Calculated properties

When a 2-atom Ru cluster on chlorinated monoclinic HfO2(-111), with 2.3 terminal Cl and 6.9 bridging Cl per nm² (lowest form found, including any reaction with the surface) is calculated with r²SCAN+rVV10 (remark: may include a change of the surface itself; it reacts with the surface, and a lower structure may well be missing), the minimum intra-cluster Ru-Ru bond length is 2.39 Å, the distance to the nearest surface Cl atom is 2.26 Å, the cluster net charge from Bader analysis is 0.41 e, the net Hirshfeld spin moment of the cluster is 1.8 Bohr magnetons and the cluster–support adhesion energy, E_adh (gas-phase cluster fixed in the adsorbed geometry as reference, positive for binding) is 4.86 eV.

We ran PBEsol on rescaled r²SCAN geometries on the oxygen interstitial (Oᵢ) in cubic scandium trialuminide (Al₃Sc) [#221] (at 1 bar O₂, assuming no compound formation) (remark: not checked against measurements; beyond the dilute limit, so only a formal value) and found that its log₁₀ solubility of O (O/host atomic ratio) at 100 °C is 34.3, its log₁₀ solubility of O (O/host atomic ratio) at 400 °C is 17.0 and its log₁₀ solubility of O (O/host atomic ratio) at 800 °C is 9.1.

We ran PBE0-D3(BJ)//ωB97X-D3(BJ) on the gas-phase ligand exchange Ni(CH2CHCH2)Cp + AlCl3 → NiCpCl + Al(CH2CHCH2)Cl2 (remark: not checked against measurements) and found that its ΔrH(298 K) is 54.9 kJ mol⁻¹.

We ran PBEsol on HSE06 geometries on an O vacancy (charge 0; 3.0 Å into the amorphous SiO2 from the interface at the Si face (0001) of 4H-SiC; nearest its centre are Si at 1.4 Å, Si at 1.5 Å and O at 1.9 Å) in a stack of nitrided SiO2 on the polar faces of 4H-SiC (remark: atoms' shifts narrowly missed their lab check; one small model of the interface) and found that its defect-induced initial-state O 1s core-level shift for one atom 3.0 Å from the defect center is 0.10 eV, its defect-induced initial-state O 1s core-level shift for one atom 3.1 Å from the defect center is 0.02 eV, its defect-induced initial-state Si 2p core-level shift for one atom 3.1 Å from the defect center is 0.12 eV and its defect-induced initial-state Si 2p core-level shift for one atom 3.2 Å from the defect center is 0.03 eV.

We ran ωB97M-V//ωB97X-D3(BJ) on the gas-phase dissociative ionization e⁻ + SeCl(SMe) → SeCl + SMe⁺ + 2 e⁻ (remark: not checked against measurements) and found that its thermochemical threshold at 0 K is 11.58 eV.

When the gas-phase dissociation Zn(OtBu) → Zn + OtBu is calculated with B2GP-PLYP-D3(BJ)//ωB97X-D3(BJ) (remark: not checked against measurements), the bond dissociation energy at 0 K is 1.36 eV.

When InP (F-43m) at a substitutional Ge doping level of 3.1×10²⁰ cm⁻³ (P-site dopant fraction x = 1.56%) (non-SOC calculation, ordered array of charge-neutral dopants, undoped r2SCAN+rVV10 cell parameters) is calculated with TASK on r²SCAN geometries (remark: not checked against measurements; its carriers are neither clearly free nor bound; the valence band edge is ill-defined), the shift of the lowest VBM sublevel (doped − undoped) is -0.248 eV, the Bloch spectral weight of the lowest level of the split VBM is 25 %, the doping-induced shift of the second-lowest VBM-derived level is 0.148 eV and the spectral weight of the second-lowest VBM-derived level is 74 %.

We ran ωB97M-V//ωB97X-D3(BJ) on the gas-phase dissociative ionization e⁻ + NiCp(allyl) → Ni(allyl) + Cp⁺ + 2 e⁻ (remark: not checked against measurements) and found that its thermochemical threshold at 0 K is 12.06 eV.

When ligand exchange between [HfF₂(OH)₄]²⁻ and HF in water (yielding [HfF₃(OH)₃]²⁻ + H₂O) is calculated with PBE0-D3(BJ)/SMD//B3LYP-D4 with 12 explicit outer waters (remark: not checked against measurements, and ωB97M-V/SMD's mean absolute error on binding constants is 1.8 log units), the log K at 25 °C is 8.3.

We ran r²SCAN on an O atom (bonded to 1 Ga and 3 Zn; 2.80 Å from the defect) at an O vacancy holding one H (charge -1; as H on metal; the missing O was bonded to 1 In, 1 Ga and 1 Zn; nearest metals Ga at 1.8 Å, Zn at 1.9 Å, In at 2.6 Å, Ga at 2.8 Å and Ga at 3.4 Å) in amorphous InGaZnO4 of low density (5.53 g/cm³) (remark: not checked against measurements; a learned potential made the glass; metals trap two of the electrons, and in HSE06 such forms are almost never as stable as charge +1; without the cell's charged background, about 0.2 eV higher per unit of positive charge; with the core hole its sign may differ) and found that its O 1s binding energy shift in the initial-state approximation, relative to the O mean in the pristine film is 0.52 eV and its initial-state O 1s core-level binding energy shift relative to the same atom in the defect-free structure is 0.26 eV.

When PH₃/t-MoSi₂(112) (Si-terminated) is calculated with detailed balance with unit sticking on optB88-vdW//rev-vdW-DF2 (remark: the same calculation in rev-vdW-DF2 missed its lab check on binding energies), the log10 of the desorption rate constant in s⁻¹ at 200 °C is 9.7, the log10 of the desorption rate constant in s⁻¹ at 300 °C is 10.6 and the log10 of the desorption rate constant in s⁻¹ at 400 °C is 11.2.

We ran transition-state theory on r²SCAN+rVV10 on tricarbonyl(trimethylenemethane)ruthenium adsorbed on a full inhibitor layer of butyltrihydroxysilane (bound by Si(nBu)(OH)3 + H* → SiC4H11O2* + H2O; 2.8 per nm²) on non-crystalline SiO₂ with 4.1 surface OH groups per square nanometer (1.45 nm² slab cell, gas phase at 10 Pa) (remark: not checked against measurements; one patch of a glass that a learned potential made; the slab has a lower form; with estimated vibrations) and found that its log10(θ) at adsorption-desorption equilibrium for the intact molecule, 250 °C, reactions ignored is -7.9.

When polar o-ZrO₂ co-doped with cation-site Sc (3.12%) and anion-site F (1.56%) (no applied stress, one SQS realization with cell contents Zr₃₁ScO₆₃F) is calculated with HSE06, the mean static k value at fixed strain is 24.4, the εa at fixed strain (static, long axis) is 20.7, the low-frequency dielectric constant along [010], clamped cell is 26.1 and the low-frequency dielectric constant along [001], the polar axis, at constant strain is 26.2.

We ran LAK on r²SCAN geometries on an O atom (bonded to 4 In and 1 Zn; to 3 In and 1 Zn without the defect; 3.89 Å from the defect) at an O vacancy holding one H (charge -1; as H on metal; the missing O was bonded to 2 In and 1 Zn; nearest metals In at 1.6 Å, In at 1.8 Å, Zn at 2.3 Å, In at 3.2 Å and In at 3.3 Å) in a-InZnO (In:Zn = 1:1) (remark: such values missed their lab check; a learned potential made the glass; the structure isn't a minimum in HSE06; it may ionize in a larger cell; metals trap two of the electrons, and in HSE06 such forms are almost never as stable as charge +1; the sign means little, as η is near 1) and found that its ¹⁷O QCC (C_Q) is -1.41 MHz.

We ran ωB97X-D3(BJ) on gaseous Co(PF3)2⁻ (singlet, anion of: bis(trifluorophosphine)cobalt) (remark: a ground state's spin is unsure) and found that its zero point energy (ZPE) is 0.536 eV.

When substitutional Ge on one Al site 5.8 Å below the Al-terminated RuAl(100) surface is calculated with BEEF-vdW on rescaled rev-vdW-DF2 geometries (remark: the same calculation in rev-vdW-DF2 missed its lab check on pure metals), the formation energy of substitutional Ge on the Al site (referenced to the elemental solids) is 0.58 eV.

We ran r²SCAN on boron substituted for silicon at the Σ11 (113)[1-10] symmetrical tilt grain boundary in fluorite-structured NiSi₂ (replacing silicon 3.1 Å from the grain-boundary plane, one solute atom for every 0.72 nm²) (remark: not checked against measurements) and found that its energy of the segregated solute minus that of the solute on a substitutional site in bulk NiSi₂ is 0.08 eV.

We ran r²SCAN on antipolar o-ZrO₂ (Pbca) with 3.12% Ba cation substitution compensated by 1.56% vacancies on the O sublattice (epitaxially strained to the (111) plane of the polar phase at +1% biaxial strain, in its own lowest-energy orientation, single Zr₃₁BaO₆₃ SQS) (remark: not checked against measurements) and found that its ΔE vs. polar Pca21 film is -4.4 meV per formula unit.

When SiCl₃OC(CH₃)(CHC(CH₃)(O))* → acac* + SiCl₃* on the Ru/Si-terminated (110) surface of CsCl-type RuSi (acac: acetylacetonate) is calculated with harmonic transition-state theory on rev-vdW-DF2 (remark: this method missed its lab check on barriers; DFT didn't follow the whole path), the log10 of the reverse rate coefficient in s⁻¹ per surface site at 300 °C, for unit coverages of the reacting species is -0.3 and the log10 of the probability of reaction per surface impingement from the gas at 300 °C is -2.9.

When a fluorine–nitrogen defect pair (F_O–N_O) in bixbyite yttria (lowest-energy configuration for each charge state) is calculated with HSE06 (remark: not checked against measurements), the relaxation volume in charge state 0 is 4.0 Å³, the minimum dE_f/dε over defect orientations for biaxial tensile strain in the (001) plane, charge state 0 is -41 meV/%, the upper bound over defect orientations of the formation energy change per unit tensile biaxial strain in the (001) plane, defect charge 0 is -35 meV/%, the rate of change of the formation energy with uniaxial-stress tensile strain along [110], q = 0, lowest value over orientations is -30 meV/% and the dE_f/dε for uniaxial stress ∥ [110] (ε > 0 in tension, q = 0, max. over orientations) is 0 meV/%.

We ran RPBE + transition-state theory with r²SCAN vibrations on the Al vacancy on Al/Lu-terminated C15 Al2Lu(110) (non-reconstructed surface, lowest-γ termination) (remark: the same calculation in r2SCAN missed its lab check on pure metals' adatoms; its lowest form is Al vacancy plus Al on Lu's site plus Lu on Al's site; a lower path may exist; this ideal face wouldn't be stable in equilibrium) and found that its decimal logarithm of the defect diffusivity in cm²/s for surface migration across [-110] at 300 °C is -19.4, its log10 of the surface-layer thickness–diffusivity product for mass transport (δD, cm^3 s^-1), 100 °C, across [-110], at exact stoichiometry is -44.9, its log10 of the surface-layer thickness–diffusivity product for mass transport (δD, cm^3 s^-1), 300 °C, across [-110], at exact stoichiometry is -31.9 and its log10 of the surface-layer thickness–diffusivity product for mass transport (δD, cm^3 s^-1), 400 °C, across [-110], at exact stoichiometry is -28.3.

When amorphous Ni₅₀Zr₅₀ with one added Mo atom (largest-void insertion with ionic relaxation, mean of the per-site values) is calculated with RPBE on r²SCAN geometries (remark: not checked against measurements; a learned potential made the glass), the heat of solution relative to bulk Mo is 0.86 eV and the solution energy at the transition state of the lowest-barrier hop (bulk Mo reference) is 1.69 eV.

When the band of the symmetric Si-C stretch of CH3 bonded to Si (mixed with the skeletal bend at Al bonded to six O; one mode per cell) at the reacting site after the step O-H* + SiMe3Cl → O-SiMe3* + HCl on hydroxylated α-Al2O3(0001), with 15.3 bridging OH per nm² (1.4 nm² cell) is calculated with rev-vdW-DF2 (remark: not checked against measurements; the product may have lower forms; less sure, as it couples to atoms that were held), the out-of-plane IR intensity per cell is 39 km/mol.

When Ce:HfO₂ in the monoclinic P21/c structure at 6.25% cation substitution, the dopants filling consecutive adjacent cation planes normal to the polar phase's c axis (Hf₃₀Ce₂O₆₄ cell at its equilibrium lattice parameters) is calculated with LDA (remark: not checked against measurements), the mean optical dielectric constant is 5.14.